First-principles data

1. low-density amorphous InGaZnO4 (5.53 g/cm³), O atom (neighbours Zn at 1.82 Å (which has 3 O), Zn at 1.90 Å (4 O), In at 2.14 Å (5 O)), pristine structure from quench run 2, 1 eV line broadening, absolute energy scale set by the measured peak of ZnO: LAK with a full core hole on r2SCAN geometries (remark: such values missed their lab check; a learned potential made the glass) O K-edge absorption onset at a cross section of 0.25 Mb 531.41 eV, O K-edge XAS intensity-weighted average energy (IWAE, 528–548 eV) 538.56 eV, energy of the 1st of 3 peaks in the oxygen K-edge X-ray absorption spectrum 532.9 eV, energy of the 2nd of 3 peaks in the O K-edge XANES 536.6 eV, O K-edge photoabsorption peak location (no. 3 of 3) 543.4 eV